Calculated properties

formula, symmetry, system, theory, volume [Å³ per atom]
LaZrAgN, Cmcm, +2% biaxial strain parallel to (100), PBEsol, 19.4